DFT results

At the PBEsol+D3(BJ) level, GaB<sub>3</sub>As<sub>3</sub>Sb in Pmm2 (remark: doubtful: it includes the strain energy of another functional's geometry) shows a ΔH<sub>f</sub> of 0.13 eV atom⁻¹.
According to DFT-PBEsol, a two-dimensional (2D) nanosheet of LaNdSe<sub>6</sub> (at the lattice parameters of NdLaTe<sub>6</sub>) has an avg. NN distance r<sub>NN</sub> of 3.016 Å, a thickness d from the bottommost to the topmost atom of 8.154 Å and a mean first-shell distance at the Se site of 3.099 Å.
At the DFT-PBE level, SnMg<sub>2</sub>SiN<sub>4</sub> in I-4 (under uniaxial strain of +1.6% in the [001] direction) shows a low-frequency dielectric constant of 9.7.
According to LAK, ZnP4 in P41212 has a CBM effective mass of 0.60 m0.